When KSiO₂H (#63) (on the lattice of KCO2H) is calculated with GW (G₀W₀@r²SCAN), the theoretical smallest direct gap is 4.249 eV.